r2SCAN+rVV10 predicts that Cr substituting for Cu in MgCu2SiS4 (space group Pmn21) (1 in 8) has a total spin magnetic moment of the cell of 5 μ_B and a maximum local spin moment of 3.913 μ_B.

DFT-HSE06 gives a neutral missing cadmium atom (VCd) (site 7 of 7) in ordered Cd0.875Hg0.125S0.875Se0.125 (space group R3m) (cell size N_atoms = 48) (remark: doubtful: the moment doesn't fit the electron count, so bands are partly filled on this k-mesh) a calculated widest gap in the density of states around E_F of 1.165 eV, a calculated gap between the highest occupied and lowest unoccupied levels of 0.000 eV, a total spin magnetic moment of the cell of 1 μ_B and a maximum local spin moment of 0.332 μ_B.

DFT-PBEsol predicts that Ga substituting for Cu (site 1 of 2) in kesterite Cu2ZnGeS4 (space group I-4) (1 in 8) has a R(589 nm) of 27.86 %, a real refractive index (589 nm) of 3.000, a real refractive index (193 nm) of 2.324 and a k (193 nm) of 2.133.

MACE-MPA-0 (machine-learned potential) gives Zr2AgAl (space group I4/mmm) a formation energy of -0.25 eV/atom.

r2SCAN+D3(BJ) gives a neutral zirconium self-interstitial (Zr_i) in TiZrHfTe6 (space group P3m1) (relative to the pure elements, supercell of 36 atoms) a formation energy of -1.06 eV.

OFR2 gives a neutral Ca-on-Al antisite (next to 2 Al and 4 Ir) in Ca2Ir2Al3 (space group C2/m) (28-atom cell) a DOS within ~0.4 eV of E_F of 0.477 states/eV per atom.

MACE-MPA-0 (machine-learned potential) predicts that AgHfSc (space group Pnma) (remark: without LO-TO splitting) has an ω_max(Γ) of 209 cm⁻¹.

DFT (LDA) gives a neutral missing gallium atom (VGa) (site 2 of 2) in Ga2BaSiSe6 (space group P1) (cell size N_atoms = 30) a total spin magnetic moment of the cell of 0.986 μ_B and a maximum local spin moment of 0.273 μ_B.

SevenNet-l3i5 (machine-learned potential) gives a (1 1 0) slab of ZnLaCa (space group I4mm) (5.1 Å thick film) a surface energy γ of 0.41 J/m^2.

DFT (LDA) predicts that a neutral sodium self-interstitial (Na_i) in PtNaRbF6 (space group P312) (relative to the pure elements, supercell of 27 atoms) (remark: doubtful: it includes the strain energy of another functional's geometry) has a formation energy of -1.72 eV.

DFT-r2SCAN predicts that a (11-20) slab of Lu2Te3 (lutetium sesquitelluride) (space group R-3) (7.3 Å thick film) has a calculated minimum direct energy gap of 1.560 eV.

HSE12 gives a two-dimensional (2D) nanosheet of AlB3N2P2 (space group Cm) (layer number N = 1) an optical absorption of the free-standing film at λ = 589 nm of 0.000 % and an optical absorption of the free-standing film at λ = 193 nm of 14.48 %.

DFT-r2SCAN predicts that a neutral Ba vacancy in Ba2Ag3Al4Sn (space group P-4m2) (30-atom cell) has a DOS within ~0.4 eV of E_F of 0.511 states/eV per atom.

SCAN+rVV10 predicts that the (010) surface of Ba5SnS6 (space group C2/m) (6.6 Å film) has an E_vac − E_CBM of 1.85 eV.

DFT-r2SCAN gives a (10-10) slab of GaRh3Sc2 (space group P-3m1) (7.6 Å thick film) a surface energy γ of 2.01 J/m^2.

DFT-r2SCAN predicts that W2TaTi (space group F-43m) has a DOS within ~0.4 eV of E_F of 1.051 states/eV per atom.

PBEsol+U predicts that a (0 0 1) slab of BaTiO3 (barium titanium oxide) (space group C2/m) (18.1 Å thick film) (remark: doubtful: it includes the strain energy of another functional's geometry) has a surface energy γ of 0.73 J/m^2.

DFT-PBEsol gives molybdenum at the niobium position (MoNb) in Co5Nb (space group F-43m) (1 out of 4) a DOS within ~0.4 eV of E_F of 1.427 states/eV per atom, a spin polarisation near the Fermi level of -56.23 %, a total spin magnetic moment of the cell of 20.17 μ_B and a maximum local spin moment of 1.542 μ_B.

DFT-HSE06 predicts that a (0 1 0) slab of Al2B3As3Sb2 (space group Imm2) (5.6 Å thick film) (remark: doubtful: it includes the strain energy of another functional's geometry) has a surface energy γ of 0.90 J/m^2.

r2SCAN+SOC gives GaRhFeZr (space group F-43m) a DOS within ~0.2 eV of E_F of 0.105 states/eV per atom.

DFT-PBEsol predicts that lithium at the magnesium position (LiMg) in Mg2BaGe2 (space group I4/mmm) (1 out of 10) has a substitution energy E_sub of -0.07 eV.

revTPSS gives GeSi7 (space group Pmn21) a calculated widest gap in the density of states around E_F of 0.458 eV and a calculated gap between the highest occupied and lowest unoccupied levels of 0.458 eV.

DFT-r2SCAN gives Ca2MnN3 (space group P-1) (remark: doubtful) a bulk modulus K of 110 GPa.

PET-OMAD-S (machine-learned potential) predicts that a neutral missing calcium atom (VCa) in Ni2YCaAs2 (space group P-3m1) (relative to the pure elements, supercell of 24 atoms) has a formation energy of 3.55 eV.

r2SCAN+rVV10 predicts that a neutral missing manganese atom (VMn) in spinel manganese(IV) oxide (24-atom simulation cell, O-rich chemical potentials) (remark: not the ground state) has a formation energy of 3.76 eV.

BEEF-vdW gives Mo8W3Nb (space group Cmmm) a DOS within ~0.4 eV of E_F of 0.582 states/eV per atom.

TPSS gives arsenic at the ruthenium position (AsRu) in Al2Ru (space group I4/mmm) (1 out of 9) a calculated gap between the highest occupied and lowest unoccupied levels of 0.000 eV.

DFT-r2SCAN gives antimony at the iridium position (SbIr) (site 3 of 4) in monoclinic barium iridium trioxide (space group C2/m) (1 out of 6) a DOS within ~0.4 eV of E_F of 0.249 states/eV per atom, a total spin magnetic moment of the cell of 1.998 μ_B and a maximum local spin moment of 0.615 μ_B.

rVV10 predicts that a two-dimensional (2D) nanosheet of Y2CBr2 (space group R-3m) (2-layer-thick film) has an IP of 5.76 eV.

DFT-PBEsol gives a neutral Ni vacancy in Rh2NiInC (space group P4/mmm) (30-atom cell) a DOS within ~0.4 eV of E_F of 0.503 states/eV per atom.

DFT-HSE06 predicts that the (001) surface of La2In (space group Pnma) (4.9 Å film) has an E_vac − E_F of 3.18 eV.

r2SCAN+D3(BJ) gives a two-dimensional (2D) nanosheet of BiSbSeTe2 (space group Cm) (2-layer-thick film) a directionally averaged hole effective mass (harmonic mean) of 0.438 m0.